Relaxed structures from a DFT study of B on Al's site at the Al core of the 90° Shockley partial in AlAs (F-43m)

They can include metastable forms and reference structures, such as a clean host or a free molecule. Learned potentials proposed many of the starting structures, and made any amorphous part.

The defect in the dipole's cell (Al287As288B, charge +2), relaxed in r2SCAN:
576
Lattice="19.6482 -19.728 0.0167 22.0094 19.728 -0.0284 0 0 16.0645" pbc="T T T"
As 20.434 -16.853 0.014
Al 22.729 -16.02 0.021
As 15.682 -13.559 0.013
As 22.63 -13.559 0.012
Al 18.007 -12.731 0.011
Al 24.915 -12.696 0.008
As 10.989 -10.273 0.024
As 24.895 -10.248 0.003
Al 20.301 -9.45 0.004
As 27.228 -6.996 0.003
Al 29.54 -6.22 0.022
Al 8.609 -6.135 0.018
As 29.606 -3.752 0.017
As 36.283 -3.798 -0.006
As 8.514 -3.675 0.021
Al 3.815 -2.868 0.017
Al 1.11 0.419 0.019
As 14.382 2.766 0.045
As 35.478 2.83 0.011
As 7.643 2.887 -0.006
As 21.198 2.876 -0.009
Al 16.644 3.697 0.011
Al 23.529 3.716 -0.01
Al 37.805 3.706 -0.011
As 16.728 6.148 0.01
As 30.65 6.113 0.039
As 23.635 6.173 -0.003
Al 19.031 6.979 0.001
Al 25.966 6.988 0.005
Al 32.989 6.965 0.005
As 12.159 9.421 -0.008
As 19.058 9.433 0.007
As 26 9.451 0.001
Al 14.46 10.219 0.03
Al 21.361 10.274 -0.003
Al 28.327 10.275 0.013
As 21.322 12.735 -0.006
As 28.3 12.742 -0.003
Al 16.725 13.482 -0.002
Al 23.63 13.563 -0.009
As 23.515 16.023 -0.02
Al 18.891 16.829 -0.021
As 3.452 -0.419 0.081
Al 7.995 0.425 0.078
Al 30.635 3.63 0.099
As 14.433 12.663 0.075
Al 31.924 -3.022 0.231
B 14.024 0.682 0.29
As 32.479 -0.614 0.745
Al 11.963 0.618 1.142
As 12.257 -3.583 1.842
As 34.782 -0.619 1.751
As 15.152 -0.265 1.827
Al 12.192 -6.072 1.948
Al 14.665 -2.733 1.925
As 28.843 -0.476 1.94
Al 24.374 0.43 1.927
As 11.025 2.859 1.886
As 16.983 -16.844 2.018
Al 19.294 -16.011 2.024
As 19.173 -13.553 2.019
As 26.065 -13.527 1.997
Al 14.479 -12.765 2.022
Al 21.483 -12.733 2.018
As 14.477 -10.281 2.016
As 21.449 -10.273 2.012
As 28.336 -10.274 1.998
Al 30.652 -9.524 2.01
Al 9.829 -9.407 2.034
Al 16.811 -9.447 2.015
Al 23.755 -9.444 2.013
As 30.645 -7.092 2.016
As 16.857 -6.973 2.01
As 23.787 -6.987 2.008
As 9.844 -6.911 2.02
Al 19.197 -6.163 2.007
Al 26.096 -6.182 2.007
As 5.037 -3.673 2.03
As 19.333 -3.7 2.005
As 26.193 -3.719 1.999
Al 35.153 -3.051 2.019
Al 21.674 -2.862 1.996
Al 28.502 -2.936 2.016
As 22.023 -0.411 1.966
Al 17.499 0.438 1.968
Al 39.335 0.432 1.977
As 4.231 2.869 2.005
As 17.782 2.88 2.007
As 24.693 2.879 1.99
Al 34.2 3.583 2.022
Al 20.084 3.716 2.002
Al 27.062 3.681 2.002
Al 6.488 3.755 1.971
Al 13.252 3.789 1.966
As 34.15 6.08 2.005
As 13.312 6.217 1.992
As 20.18 6.168 2.007
As 27.141 6.15 2.009
Al 8.708 7.018 1.956
Al 15.612 6.992 2.011
Al 22.491 7.004 2.006
As 15.617 9.431 2.031
As 29.515 9.446 2.022
As 22.523 9.464 2.007
Al 17.913 10.254 2.014
Al 24.842 10.29 2.008
As 17.872 12.706 2.016
As 24.813 12.754 2.002
Al 20.162 13.549 2.003
Al 27.134 13.59 2.007
As 20.045 16.007 1.989
Al 22.333 16.851 1.988
As 22.012 19.307 1.999
Al 32.936 -6.31 2.124
Al 7.359 -2.801 2.062
Al 4.655 0.426 2.063
Al 29.487 6.959 2.051
As 7.042 -0.351 2.185
As 31.764 2.78 2.155
As 32.893 -3.874 2.268
Al 31.076 0.41 2.476
As 11.848 -0.373 3.564
Al 11.217 -2.746 3.901
As 38.124 -0.424 3.923
Al 14.104 0.447 3.93
Al 27.697 0.414 3.898
Al 35.743 0.416 3.889
Al 9.887 3.771 3.894
As 9.866 6.214 3.942
As 20.451 -16.849 4.03
Al 22.75 -16.022 4.032
As 15.679 -13.566 4.025
As 22.631 -13.566 4.026
Al 18.004 -12.735 4.025
Al 24.925 -12.737 4.016
As 10.993 -10.276 4.035
As 17.977 -10.269 4.021
As 24.884 -10.287 4.018
Al 20.3 -9.452 4.019
Al 27.186 -9.492 4.009
Al 13.317 -9.404 4.014
As 27.184 -7.054 4.015
As 20.341 -6.989 4.015
As 13.339 -6.907 3.988
Al 29.501 -6.344 4.024
Al 22.658 -6.16 4.014
Al 15.69 -6.099 3.993
Al 8.691 -6.014 4.03
As 29.49 -3.924 4.008
As 36.288 -3.775 4.049
As 22.783 -3.7 4.008
As 15.788 -3.61 3.971
As 8.735 -3.491 4.031
Al 3.806 -2.871 4.029
Al 18.187 -2.861 4.003
Al 25.103 -2.877 4.004
As 3.49 -0.415 4.047
As 18.561 -0.418 4
As 25.39 -0.42 3.976
Al 1.152 0.426 4.014
Al 20.914 0.427 3.992
As 28.211 2.838 4.033
As 14.348 2.896 3.972
As 21.205 2.877 4.009
As 35.456 2.858 4.011
As 7.588 3.001 3.993
Al 16.645 3.711 3.998
Al 23.54 3.714 4.002
Al 37.799 3.7 3.99
As 16.732 6.16 4.019
As 23.647 6.177 4.01
Al 12.158 7.009 3.991
Al 19.037 6.984 4.013
Al 25.979 7.002 4.014
Al 32.992 6.958 4.02
As 12.155 9.443 4.013
As 19.06 9.436 4.018
As 26.025 9.475 4.013
Al 14.467 10.207 4.044
Al 21.363 10.275 4.015
Al 28.356 10.319 4.021
As 21.323 12.734 4.011
As 28.367 12.809 4.008
Al 16.726 13.497 4.032
Al 23.629 13.562 4.007
As 23.51 16.021 3.997
Al 18.886 16.85 3.988
As 30.648 6.109 4.083
As 14.451 12.64 4.09
Al 30.622 3.626 4.152
Al 31.701 -3.048 4.271
Al 8.059 0.601 4.266
As 31.182 -0.628 4.805
Al 10.431 0.66 5.266
As 28.869 -0.625 5.78
As 34.809 -0.484 5.928
Al 39.31 0.422 5.94
As 10.978 2.966 5.916
Al 13.244 3.769 5.935
As 16.965 -16.851 6.028
Al 19.284 -16.019 6.035
As 19.165 -13.558 6.037
As 26.07 -13.523 6.037
Al 14.514 -12.722 6.033
Al 21.478 -12.74 6.033
As 21.441 -10.28 6.031
As 28.344 -10.283 6.013
As 14.491 -10.249 6.019
Al 23.748 -9.456 6.023
Al 30.653 -9.511 6.041
Al 9.83 -9.41 6.043
Al 16.82 -9.423 6.021
As 23.772 -7.001 6.025
As 9.844 -6.912 6.036
As 16.854 -6.949 6.004
Al 19.197 -6.157 6.02
Al 26.083 -6.214 6.025
Al 12.187 -6.071 6.014
As 26.154 -3.762 6.022
As 5.028 -3.696 6.027
As 19.328 -3.695 6.011
As 12.248 -3.569 6.009
Al 28.466 -3.046 6.007
Al 14.665 -2.863 6.035
Al 21.672 -2.862 6.015
Al 35.128 -2.948 6.038
Al 7.347 -2.826 6.022
As 15.096 -0.415 6.005
As 22.001 -0.411 6.016
Al 17.475 0.427 6.015
Al 24.334 0.442 6
As 4.238 2.877 6.029
As 17.742 2.874 6.019
As 24.672 2.888 6.019
Al 20.069 3.706 6.015
Al 27.03 3.704 6.019
Al 6.502 3.762 6.017
As 13.294 6.201 6.002
As 20.173 6.162 6.022
As 27.13 6.168 6.029
As 34.198 6.161 6.027
Al 8.72 7.003 5.964
Al 15.6 6.986 6.021
Al 22.49 6.995 6.018
As 22.522 9.456 6.021
As 29.511 9.464 6.037
Al 17.914 10.242 6.027
Al 24.841 10.281 6.02
As 17.882 12.69 6.029
As 24.81 12.744 6.014
Al 20.165 13.555 6.016
Al 27.131 13.573 6.011
As 20.046 16.018 5.999
Al 22.336 16.858 6.002
As 22.019 19.318 5.98
As 30.645 -7.074 6.052
Al 32.946 -6.303 6.11
As 6.844 -0.413 6.145
Al 4.538 0.424 6.091
Al 34.278 3.695 6.053
Al 29.474 6.983 6.066
As 15.613 9.425 6.052
As 32.911 -3.863 6.197
As 31.945 2.832 6.175
Al 32.594 0.452 6.489
As 10.529 -0.34 7.719
Al 27.928 0.418 7.914
Al 35.967 0.396 7.889
Al 9.859 3.8 7.918
As 20.445 -16.85 8.043
Al 22.742 -16.017 8.045
As 15.682 -13.555 8.044
As 22.636 -13.558 8.04
Al 18.004 -12.721 8.044
Al 24.923 -12.697 8.03
As 17.97 -10.25 8.039
As 24.9 -10.25 8.031
Al 27.211 -9.458 8.021
Al 13.322 -9.434 8.031
Al 20.297 -9.444 8.038
As 13.362 -6.954 8.006
As 20.332 -6.979 8.036
As 27.231 -7.005 8.032
Al 15.711 -6.152 8.032
Al 22.655 -6.157 8.033
Al 8.628 -6.118 8.047
As 36.282 -3.798 8.026
As 15.84 -3.684 8.03
As 22.782 -3.692 8.029
As 8.556 -3.644 8.046
Al 3.827 -2.864 8.044
Al 18.208 -2.876 8.029
Al 25.109 -2.864 8.023
Al 10.888 -2.804 7.963
As 18.548 -0.426 8.033
As 25.536 -0.416 7.952
As 38.273 -0.434 7.979
Al 1.117 0.422 8.048
Al 20.884 0.427 8.019
Al 14.431 0.652 8.043
As 35.479 2.831 8.043
As 7.632 2.889 8.017
As 21.187 2.876 8.028
As 28.238 2.857 8.005
As 14.319 3.029 8.016
Al 23.524 3.718 8.026
Al 37.805 3.709 8.021
Al 16.674 3.752 8.028
As 9.857 6.227 7.984
As 16.733 6.187 8.036
As 23.634 6.175 8.032
Al 12.161 6.991 8.014
Al 19.044 6.996 8.031
Al 25.968 6.992 8.038
Al 32.988 6.967 8.037
As 12.16 9.422 8.028
As 19.063 9.446 8.038
As 26.005 9.458 8.034
Al 21.367 10.281 8.029
Al 28.334 10.285 8.045
As 21.328 12.741 8.025
As 28.315 12.757 8.028
Al 16.725 13.482 8.031
Al 23.636 13.568 8.022
As 23.524 16.028 8.01
Al 18.889 16.829 8.012
As 10.988 -10.27 8.055
Al 29.543 -6.227 8.057
As 29.607 -3.758 8.05
As 3.466 -0.415 8.108
Al 8.053 0.444 8.075
Al 30.634 3.631 8.132
As 30.65 6.114 8.072
Al 14.461 10.219 8.062
As 14.433 12.663 8.108
Al 31.924 -3.025 8.264
As 32.479 -0.616 8.777
As 34.781 -0.62 9.784
As 12.242 -3.616 9.919
Al 11.058 0.638 9.851
As 16.986 -16.843 10.047
As 19.175 -13.55 10.048
As 26.066 -13.518 10.027
Al 21.486 -12.733 10.047
As 14.475 -10.277 10.046
As 21.451 -10.273 10.042
As 28.339 -10.271 10.03
Al 23.758 -9.447 10.042
As 23.787 -6.99 10.037
Al 19.189 -6.157 10.047
Al 26.098 -6.188 10.035
Al 12.184 -6.104 9.994
As 26.194 -3.725 10.028
Al 14.655 -2.86 10.017
Al 21.662 -2.861 10.036
Al 28.502 -2.939 10.046
As 28.845 -0.479 9.97
As 21.987 -0.409 10.027
Al 17.457 0.425 10.042
Al 24.352 0.429 9.97
Al 39.334 0.433 10.005
As 4.235 2.873 10.035
As 17.734 2.873 10.039
As 24.684 2.876 10.024
As 10.914 3.022 9.992
Al 20.059 3.708 10.035
Al 27.056 3.679 10.035
Al 6.486 3.77 10.008
As 27.137 6.147 10.042
As 34.15 6.081 10.036
As 13.284 6.205 10.043
As 20.168 6.162 10.04
Al 8.707 7.024 9.993
Al 22.484 7.001 10.039
As 22.521 9.462 10.039
Al 17.908 10.248 10.048
Al 24.841 10.291 10.04
As 17.87 12.702 10.049
As 24.817 12.757 10.033
Al 20.161 13.546 10.035
Al 27.139 13.594 10.037
As 20.045 16.006 10.02
Al 22.333 16.85 10.017
As 22.01 19.307 10.022
Al 19.298 -16.009 10.052
Al 14.479 -12.763 10.053
Al 30.658 -9.535 10.054
Al 9.824 -9.416 10.068
Al 16.806 -9.434 10.055
As 30.648 -7.101 10.053
As 16.843 -6.954 10.064
As 9.834 -6.92 10.057
As 5.047 -3.664 10.06
As 19.316 -3.69 10.055
Al 35.153 -3.052 10.052
Al 7.372 -2.797 10.085
As 15.078 -0.404 10.107
Al 4.674 0.434 10.081
Al 34.201 3.583 10.054
Al 13.23 3.778 10.077
Al 15.598 6.98 10.053
Al 29.484 6.956 10.083
As 15.609 9.421 10.066
As 29.511 9.443 10.055
Al 32.937 -6.313 10.159
As 7.09 -0.335 10.191
As 31.765 2.78 10.186
As 32.894 -3.877 10.301
Al 31.077 0.409 10.507
As 11.803 -0.469 11.861
Al 27.698 0.412 11.926
Al 35.744 0.415 11.92
As 24.884 -10.288 12.049
Al 20.302 -9.454 12.05
Al 27.186 -9.492 12.043
As 27.185 -7.054 12.046
As 20.342 -6.991 12.046
As 13.337 -6.921 12.033
Al 22.659 -6.164 12.044
As 29.492 -3.924 12.039
As 22.784 -3.704 12.037
Al 11.154 -2.86 11.993
Al 25.104 -2.882 12.033
As 25.393 -0.425 12.002
As 38.125 -0.425 11.953
Al 1.151 0.426 12.034
Al 20.846 0.426 12.049
As 21.183 2.872 12.04
As 35.457 2.858 12.042
As 7.545 3.02 12.049
Al 23.524 3.708 12.032
Al 37.801 3.7 12.02
As 23.638 6.17 12.042
As 9.848 6.267 12.01
Al 19.027 6.978 12.049
Al 25.972 6.996 12.046
As 26.017 9.468 12.045
Al 21.358 10.271 12.047
As 21.32 12.731 12.042
As 28.353 12.797 12.043
Al 23.627 13.56 12.039
As 23.509 16.02 12.026
Al 18.886 16.848 12.019
As 20.451 -16.85 12.059
Al 22.749 -16.021 12.067
As 15.68 -13.566 12.055
As 22.631 -13.566 12.056
Al 18.005 -12.735 12.055
Al 24.924 -12.737 12.054
As 10.991 -10.281 12.068
As 17.978 -10.27 12.052
Al 13.318 -9.414 12.05
Al 29.502 -6.344 12.056
Al 15.68 -6.091 12.071
Al 8.675 -6.04 12.072
As 36.289 -3.778 12.081
As 15.758 -3.592 12.1
As 8.691 -3.518 12.079
Al 3.803 -2.87 12.059
Al 18.16 -2.851 12.056
As 3.489 -0.413 12.056
As 18.453 -0.399 12.11
As 28.21 2.836 12.063
As 14.328 2.885 12.051
Al 16.636 3.704 12.06
Al 9.815 3.845 12.055
As 30.647 6.106 12.114
As 16.719 6.152 12.058
Al 12.165 6.986 12.073
Al 32.991 6.954 12.052
As 12.159 9.424 12.061
As 19.055 9.43 12.051
Al 14.467 10.2 12.085
Al 28.349 10.308 12.055
As 14.451 12.635 12.125
Al 16.725 13.493 12.066
Al 14.048 0.459 12.208
Al 30.622 3.623 12.182
Al 31.703 -3.048 12.302
Al 8.03 0.628 12.315
As 31.185 -0.628 12.834
Al 10.331 0.607 13.476
As 28.872 -0.624 13.808
As 16.863 -6.962 14.049
As 19.331 -3.698 14.041
Al 28.467 -3.044 14.036
Al 21.672 -2.866 14.044
As 34.812 -0.484 13.96
As 22.003 -0.416 14.032
Al 24.335 0.439 14.021
Al 39.313 0.421 13.97
As 10.966 2.936 13.979
As 24.67 2.885 14.044
Al 27.028 3.701 14.047
Al 8.704 7.025 14.035
As 24.801 12.737 14.046
Al 20.162 13.551 14.049
Al 27.12 13.566 14.047
As 20.045 16.014 14.031
Al 22.334 16.856 14.033
As 22.023 19.317 14.007
As 16.963 -16.853 14.058
Al 19.283 -16.023 14.065
As 19.165 -13.563 14.065
As 26.059 -13.518 14.079
Al 14.515 -12.728 14.065
Al 21.478 -12.743 14.065
As 14.493 -10.256 14.053
As 21.443 -10.283 14.06
As 28.336 -10.265 14.057
Al 23.749 -9.458 14.056
Al 30.65 -9.508 14.079
Al 9.826 -9.419 14.077
Al 16.823 -9.432 14.056
As 30.644 -7.07 14.085
As 23.774 -7.004 14.054
As 9.837 -6.924 14.075
Al 32.945 -6.302 14.143
Al 19.202 -6.158 14.051
Al 26.084 -6.215 14.056
Al 12.185 -6.092 14.062
As 26.156 -3.763 14.051
As 5.007 -3.703 14.061
As 12.238 -3.603 14.074
Al 35.13 -2.948 14.07
Al 7.314 -2.819 14.076
Al 4.506 0.416 14.116
Al 17.285 0.432 14.15
As 4.218 2.874 14.07
As 17.737 2.861 14.063
Al 13.265 3.667 14.103
Al 20.057 3.697 14.052
Al 34.278 3.694 14.085
Al 6.479 3.765 14.089
As 13.301 6.126 14.072
As 20.165 6.154 14.055
As 27.128 6.164 14.059
As 34.198 6.158 14.059
Al 15.59 6.963 14.075
Al 22.482 6.99 14.051
Al 29.472 6.977 14.098
As 15.609 9.407 14.089
As 22.516 9.45 14.053
As 29.507 9.456 14.069
Al 17.909 10.232 14.063
Al 24.835 10.275 14.053
As 17.879 12.683 14.062
As 32.911 -3.862 14.229
Al 14.612 -2.73 14.155
As 6.796 -0.407 14.176
As 31.945 2.831 14.206
As 14.833 -0.239 14.454
Al 32.596 0.452 14.52
As 10.3 -0.405 15.739
Al 27.935 0.419 15.942
Al 35.97 0.395 15.922
As 13.37 -6.964 16.044
Al 10.826 -2.806 15.97
As 18.577 -0.426 16.036
As 25.546 -0.417 15.972
As 38.278 -0.434 16.012
Al 20.897 0.428 16.031
As 28.239 2.858 16.034
Al 9.896 3.773 16.006
As 9.857 6.213 16.023
As 17.976 -10.264 16.069
Al 13.325 -9.44 16.066
Al 27.203 -9.448 16.063
As 20.34 -6.985 16.063
Al 22.66 -6.16 16.063
Al 15.712 -6.142 16.061
As 15.847 -3.678 16.056
As 22.79 -3.695 16.055
Al 18.21 -2.868 16.056
Al 25.114 -2.864 16.051
Al 12.159 6.988 16.05
